Q: What does ωB97X-D3(BJ) give for the gas-phase silylation reaction WBr5 + SiH2Cl2 → W(SiHCl2)Br4 + HBr (remark: an atom bridges the metal and another atom in the product)?
A: The ΔS of reaction at 1 bar and 298 K is -22.3 J/(mol K) and the ΔZPE of reaction is -5.2 kJ mol⁻¹.

Task: estimate the DFT-LDA result for a 0°-aligned (parallel) bilayer of GeI2 on its sliding path from AbC–AbC to AbC–BcA stacking (site order: bottom to top, uppercase = anion) (remark: not checked against measurements; the LDA lacks long-range dispersion).
Answer: interlayer binding energy for AbC AbC stacking 9.13 meV/Å^2

Task: estimate the binary-encounter-Bethe (BEB) theory on G0W0 levels//ωB97X-D3(BJ) result for gaseous Ir(NH2) (name: amidoiridium) (remark: not checked against measurements).
Answer: total ionisation cross section σ_ion for 8 eV electrons 0.0431 Å², total ionisation cross section σ_ion for 10 eV electrons 0.863 Å², total ionisation cross section σ_ion for 12 eV electrons 2.10 Å², total ionisation cross section σ_ion for 15 eV electrons 3.83 Å², total ionisation cross section σ_ion for 20 eV electrons 6.20 Å² and total ionisation cross section σ_ion for 30 eV electrons 9.01 Å²

Q: What does hybrid DFT (HSE06) give for interstitial Ir in 4H-SiC [P63mc] (4H polytype, charge +2, spin 1/2, about Cs symmetry, nucleus: Si with 4 C at 1.86 to 1.88 Å, 4.03 Å from the atom with the most spin) (remark: this charge is never the stable one; sensitive to the k-mesh)?
A: The net spin within the atom's Voronoi cell is 0.038 electrons, the s-projected spin magnetization within the atom's PAW sphere is 0.008 electrons, the p-orbital spin population in the atom's PAW sphere is 0.022 electrons and the atomic d spin population ρd (PAW sphere) is 0.002 electrons.

Q: What does rev-vdW-DF2 give for an ordered monolayer of the alcohol C4H10O (R-OH → RO* + H*, R = butyl, H* on a surface anion) on bare GaN(10-10) surface (4.06 molecules/nm², 2 per cell) (remark: this kind of calculation missed its lab check; such tilts were far too large)?
A: The average cant angle of the tails, measured from the surface normal is 55.5 deg.

Task: estimate the r²SCAN ΔSCF result for a Zn atom (neighbours O at 1.92, 1.98 and 2.00 Å; H at 1.60 Å; nearest metal Zn at 2.69 Å; 1.6 Å from the defect) at an O vacancy holding one H (charge -1; as H on metal; the missing O was bonded to 1 In and 3 Zn; nearest metals Zn at 1.9 Å, Zn at 2.1 Å, In at 2.3 Å, Zn at 2.4 Å and Zn at 2.8 Å) in a-InZnO (In:Zn = 1:2) (remark: not checked against measurements; a learned potential made the glass; it may ionize in a larger cell; metals trap two of the electrons, and in HSE06 such forms are almost never as stable as charge +1; without the cell's charged background, about 0.2 eV higher per unit of positive charge).
Answer: Zn 2p core-level binding energy shift relative to the Zn average in the defect-free film 0.22 eV

Task: estimate the hybrid DFT (HSE06) result for O_i in a-In-Ga-O (In:Ga = 1:1) (where, in charge state 0, a peroxide bond joins an O lying 1.94 Å from Ga and 2.27 Å from In to an O lying 1.89 and 2.07 Å from two Ga atoms) (remark: a learned potential made the glass; not checked against measurements, and a related check on crystals missed; a single hole may be bound too weakly; one site in one model).
Answer: acceptor level (−/0) below Ec 0.14 eV, double acceptor level (2−/−) below Ec 1.11 eV, acceptor level (−/0) above Ev 2.50 eV and double acceptor level (2−/−) above Ev 1.52 eV

Q: What does DD-PBE0 on HSE06 geometries give for the C_Si–Ge_Si center in β-Si3N4 (charge +1, spin 1/2, about C1 symmetry, nucleus: Si with 4 N at 1.72 to 1.73 Å, 1.72 Å from the atom with the most spin) (remark: the isotropic part lacks core polarization)?
A: The ²⁹Si a_iso is 30.3 MHz and the anisotropic HF interaction constant b for ²⁹Si (defined by A∥ = a + 2b) is 0.70 MHz.

Q: What does transition-state theory on ωB97M-V//r²SCAN+rVV10 give for the reaction H* + H* → H2(g) (recombinative desorption) at two bonded surface atoms (Ga-H and N-H) on otherwise unpassivated GaAs(110) surface (surface cell area 1.35 nm²) (remark: r2SCAN+rVV10 missed its lab check on barriers)?
A: The log10 k (k in s⁻¹) at 400 °C is -2.4, the log10 k (k in s⁻¹) at 550 °C is 0.4 and the log10 k (k in s⁻¹) at 700 °C is 2.4.

Q: What does RPBE//r²SCAN+rVV10 give for the reaction SbH3(g) → SbH2* + H* (dissociative adsorption; SbH2 goes to the Sn atom and H to the Ge atom) at the two atoms of one dimer (bare Ge and bare Sn) on 2×1-reconstructed Ge(001), otherwise H-terminated (surface cell area 2.56 nm²) (remark: r2SCAN+rVV10 missed its lab check on barriers; one fragment hasn't reached its own site; other bonds change too)?
A: The barrier for the reverse reaction is 0.92 eV.

Task: estimate the PBE0-D3(BJ)//ωB97X-D3(BJ) result for the reactant complex of the gas-phase protolysis Ti(OH)2Br2 + H2O → Ti(OH)3Br + HBr (singlet) (remark: not checked against measurements).
Answer: enthalpy relative to the separated reactants at 298 K -38.4 kJ mol⁻¹

Q: What does DFT (r2SCAN) give for the N_O–Sr_Zr center in monoclinic ZrO2 (O site (3 × Zr, 2.05–2.16 Å), q = -1)?
A: The Bader charge of one Zr atom 2.4 Å from the defect center is 2.56 e, the Bader charge of one O atom 2.5 Å from the defect center is -1.29 e, the Bader charge of one Zr atom 2.6 Å from the defect center is 2.58 e, the q_Bader(O) at 2.7 Å from the defect centre (mean of 2 atoms, lower-valued of 2 distinct sets there) is -1.31 e, the q_Bader(O) for one atom 2.7 Å from the defect center (higher of 2 distinct values at this distance) is -0.98 e and the average net Bader charge of 2 oxygen atoms at a distance of 3.0 Å from the defect centre is -1.33 e.

Q: What does r²SCAN+rVV10//rev-vdW-DF2 give for the reaction Al(N(CH3)2)3* → Al(N(CH3)2)2* + N(CH3)2* on Al-terminated RuAl(100) precovered with 1.9 (EtCp) per nm² (1.61 nm² cell) (remark: the same calculation in rev-vdW-DF2 missed its lab check on clean surfaces' barriers; the layer has a lower arrangement that the search missed; the layer rearranges into a higher form than its reference, and a lower one may exist; the search may have missed a lower arrangement of the layer)?
A: The ETS − E(gas-phase reactant) is -1.32 eV and the change in apparent activation energy relative to the clean surface, both measured from the gas phase is 0.87 eV.

Q: What does ωB97M-V/SMD//B3LYP-D4 give for the aqueous cleavage of the Si-O bond of SiH2(SiH3)-OH (a cluster model of silicon) by OH⁻ (3 additional explicit water molecules, 1 M etchant, associative mechanism) (remark: this method missed its lab check)?
A: The reactant-complex free energy at 25 °C, referenced to the free reactants is -10.2 kJ mol⁻¹, the Gibbs free energy change at 25 °C from the separated reactants to transition state 1 (Si-O bond-forming step) is 40.2 kJ mol⁻¹, the free energy of the adduct intermediate relative to the isolated reactants at 25 °C is 11.8 kJ mol⁻¹, the relative free energy of TS2 at 25 °C (Si-O cleavage, separated reactants taken as zero) is 35.9 kJ mol⁻¹ and the G_rel of the product complex (25 °C, reference: infinitely separated reactants) is -14.4 kJ mol⁻¹.

Q: What does hybrid DFT (HSE06) give for the Be_Ga–Hf_Ga center in β-Ga2O3 [C2/m, #12] (charge +1, spin 1/2, on the Ga site with 4 O at a mean 1.84 Å and the Ga site with 6 O at a mean 2.00 Å, about C1 symmetry, nucleus: O with 1 Be at 1.87 Å and 2 Ga at 2.11 Å, with the most spin)?
A: The a_iso(¹⁷O) is -52.6 MHz, the anisotropic part b of the ¹⁷O hyperfine interaction (A∥ = a_iso + 2b) is -133 MHz, the ¹⁷O quadrupole coupling constant is -14.2 MHz, the nuclear quadrupole coupling asymmetry η is 0.08, the net spin within the atom's Voronoi cell is 0.914 electrons and the s-projected spin magnetization within the atom's PAW sphere is 0.013 electrons.

Q: What does PBEsol on r²SCAN geometries give for vacancy-mediated migration of tin in NbC [Fm-3m, #225] (occupying the C lattice site, associated with a missing C atom) (remark: not checked against measurements; the ideal crystal is unstable in this method)?
A: The impurity–vacancy binding energy (positive if attractive) is -0.03 eV.